When Ga3BNSb3 (space group Cm, No. 8) is calculated with r2SCAN+SOC, the density of states within about 0.2 eV of the Fermi level is 0.214 states/eV per atom.
We ran DFT (r2SCAN) on HfAu2 (space group P6/mmm) and found that its volume is 18.3 Å³/atom.